Calculated properties

PBEsol on rescaled r²SCAN geometries predicts that a free-standing 1.86 nm diameter [100] nanowire of TaAs [I41md] (54 atoms per repeat, as Ta27As27) (remark: partly reconstructed from the ideal cut) has a largest atomic magnetic moment of 0.40 μB, a lowest atomic magnetic moment (negative if opposed to the largest) of -0.06 μB and a net sum of the atomic magnetic moments (per 54-atom cell) of 0.38 μB.
rev-vdW-DF2 gives AlH(CH3) adsorbed on an Al/Ni-terminated NiAl(110) slab already carrying 3.0 Me-amd per nm² (1.64 nm² cell, Me-amd: N,N'-dimethylacetamidinate) (remark: this method missed its lab check on clean surfaces; the clean surface's cell may differ in width) a change in adsorption energy from the clean surface (positive if weaker) of 0.07 eV.
DD-PBE0 on HSE06 geometries predicts that a silicon-for-hafnium substitution neighboring a calcium-for-hafnium substitution in monoclinic HfO2 [P2_1/c, monoclinic] (charge state -1, total spin 1/2, approximate point group C1) (remark: this charge is never the stable one) has a net spin on all the Ca atoms of 0.00 electrons, a net spin on all the Hf atoms of -0.02 electrons, a net spin on all the O atoms of 1.02 electrons and a net spin on all the Si atoms of 0.00 electrons.
rev-vdW-DF2 predicts that Al(N(CH3)2)3 adsorbed on Al-terminated θ-CuAl2(001) precovered with 2.2 acac per nm² (1.83 nm² cell, acac: acetylacetonate) (remark: the surface itself rearranges; the layer rearranges into a higher form than its reference, and a lower one may exist; the layer has a lower arrangement that the search missed) has a shortest bond from adsorbate Al to surface Al of 2.61 Å, a shortest bond from adsorbate N to surface Al of 2.03 Å, a longest Al-N bond length within the adsorbate of 1.96 Å and a longest C-N bond length within the adsorbate of 1.48 Å.
HSE06 predicts that a cadmium-for-silicon substitution in α-quartz SiO2 (charge +2, spin 2, about C2 symmetry, nucleus: O with 2 Si at 1.59 to 1.63 Å, 2.49 Å from the atom with the most spin, mean of 2 alike) (remark: a lower, rearranged state exists; the ground state is unsure) has an isotropic ¹⁷O hyperfine coupling a of -2.11 MHz, an axial ¹⁷O hyperfine coupling b (A∥ = a + 2b) of -3.10 MHz, a quadrupole coupling eQVzz/h of ¹⁷O of -4.49 MHz, a field-gradient asymmetry η of 0.19, a net spin on the atom (in its Voronoi cell) of 0.065 electrons and a net s spin on the atom (in its PAW sphere) of 0.002 electrons.
HSE06 ΔSCF predicts that a Ge atom (bonded to 1 H at 1.68 Å, 1 Si at 2.37 Å and 2 Ge at 2.40 to 2.41 Å; bonded to the added H; 7.5 Å into the Si0.5Ge0.5 from the other interface) at interstitial H (charge +1; 8.2 Å into the Si0.5Ge0.5 from the interface) in a stack of coherent epitaxial Si0.5Ge0.5 film on Si(001) (remark: atoms' shifts narrowly missed their lab check; one small model of the interface) has a core-level Ge 2p binding-energy shift (relative to the mean line inside the Si0.5Ge0.5 without the defect) of 0.98 eV.
harmonic transition-state theory on r²SCAN+rVV10//rev-vdW-DF2 gives the reaction Rh(EtCp)(cod)* → Rh(cyclo[C(CHCH3)CHCHCHCH])(cod)* + H* on Rh(211) precovered with 7.9 O per nm² (1.78 nm² cell, cod: 1,5-cyclooctadiene) (remark: the same calculation in rev-vdW-DF2 missed its lab check on clean surfaces' barriers; the barrier may be too high, as the path starts above the reactants' lowest state; the surface itself rearranges; the layer rearranges into a higher form than its reference, and a lower one may exist; any barrier to entering the layer is left out; the slab's lower magnetic state isn't used; may be too fast, as any rise to the separated fragments isn't counted) a log10 of the reaction probability per collision from the gas (300 °C, if the layer doesn't block it) of -0.5.
r²SCAN+rVV10//rev-vdW-DF2 predicts that the surface step RuCl4* + AlH3* → AlH3Cl* + RuCl3* on the Al/Ru-terminated (110) face of RuAl (remark: this method puts whole depositions too far uphill; the slab's lower magnetic state isn't used) has a reaction energy (each species adsorbed separately) of 0.57 eV.
LAK on r²SCAN geometries gives an O atom (bonded to 2 In and 1 Ga; 2.80 Å from the defect) at an O vacancy holding two H (charge +2; as one H on metal and a hydroxyl; the missing O was bonded to 2 In and 2 Zn; nearest metals In at 2.1 Å, In at 2.2 Å, Zn at 2.6 Å, Zn at 3.1 Å and Zn at 3.2 Å) in amorphous multicomponent oxide with In, Ga and Zn cations in a mole ratio of 2:1:3 (remark: such values missed their lab check; a learned potential made the glass) a quadrupole coupling C_Q of ¹⁷O of 3.38 MHz.
LC-ωPBE-D3(BJ)/SMD//B3LYP-D4 predicts that the wet-etch step in which HF in water breaks the Ge-O bond of Ge(OH)F2-OSiH3 (cluster model of the oxide formed on SiGe) (plus 3 explicit H2O, etchant conc. 1 M, proceeding associatively) (remark: this method missed its lab check) has a Gibbs energy of the first transition state relative to the separated reactants (Ge-F forms and 2 H transfers, 25 °C) of 26.6 kJ/mol, a Gibbs energy of the first intermediate relative to the separated reactants (adduct, 25 °C) of -7.0 kJ/mol, a Gibbs energy of the second transition state relative to the separated reactants (Ge-O forms and H transfer, 25 °C) of 6.6 kJ/mol, a Gibbs energy of the second intermediate relative to the separated reactants (adduct, 25 °C) of -24.5 kJ/mol, a Gibbs energy of the third transition state relative to the separated reactants (2 H transfers, 25 °C) of -2.3 kJ/mol and a Gibbs energy of the third intermediate relative to the separated reactants (adduct, 25 °C) of -7.2 kJ/mol.
r2SCAN gives vanadium (V, which isn't a vacancy) on Si's site next to interstitial H in 4H-SiC [P63mc] (4H polytype, charge -1, nearly C3v symmetry, local vibrational mode: the 2nd highest of 3) a share of the mode's kinetic energy (on the defect's H) of 0.92 and an angle of the motion from the c axis (for the defect's H) of 88 degrees.
r2SCAN gives interstitial H (charge +1) in amorphous multicomponent oxide with In, Ga and Zn cations in a mole ratio of 2:2:1 (remark: not checked against measurements; a learned potential made the glass; without the cell's charged background, about 0.2 eV higher per unit of positive charge; with the core hole its sign may differ; some sites include a lasting rearrangement of the glass) an initial-state O 1s binding-energy shift (averaged over the O other than a hydroxyl's within 4 Å of the defect, relative to the same atoms without it, mean over 33 sites) of 0.09 eV, an initial-state O 1s binding-energy shift (averaged over the O other than a hydroxyl's within 4 Å of the defect, relative to the same atoms without it, lowest of 33 sites) of -0.10 eV and an initial-state O 1s binding-energy shift (averaged over the O other than a hydroxyl's within 4 Å of the defect, relative to the same atoms without it, highest of 33 sites) of 0.24 eV.